1. triclinic Lu3Se2S2 (P-1): r2SCAN density of states within about 0.4 eV of the Fermi level 0.222 states/eV per atom
2. Li2PdTeO6 (R3), Sb substituting for Te, 1 in 4: LDA (remark: doubtful: it includes the strain energy of another functional's geometry) substitution energy 0.33 eV
3. cubic AlCuCoIr (F-43m), (110) slab, 4.1 Å thick film: optPBE-vdW (remark: doubtful: it includes the strain energy of another functional's geometry) surface energy 1.94 J/m2
4. rhombohedral Fe6Ta7 (R-3m), (10-11) slab, 4.2 Å thick film: PBEsol+DMFT largest lasting moment of a d shell in the paramagnet 1.645 μB, largest instantaneous moment of a d shell 2.270 μB, mass enhancement of the quasiparticles 2.096